DFT results

orthorhombic YCa3Se4 in Cmmm, no. 65; r2SCAN+rVV10 (remark: metallic, and in good metals electrons carry most of the heat); bulk over shear modulus 1.49; longitudinal sound speed 5.16 km/s; transverse sound speed 3.07 km/s; mean sound speed 3.40 km/s; Debye temperature 346 K; minimum lattice thermal conductivity 0.74 W/(m K)
monoclinic Ga2RuLa8 in C2/m, no. 12; r²SCAN; absorption of a small sphere in water (400 to 700 nm) 12 μm²/μm³; absorption of a small sphere in water (700 to 1350 nm) 3.9 μm²/μm³